DFT results

crystal, space group, system, functional, calculated band gap [eV]
Cs₂S, No. 194, -, HSE06+D3, 3.01
Sr3YbCl8, Pm-3m, no spin, HSE06+D3, 3.37
Ni₈Nb₁₅MoO₄₈, No. 1, -, r²SCAN+U, 1.94
Al₂Ge₅O₁₃, No. 2, -, G0W0 with spin-orbit coupling, 5.73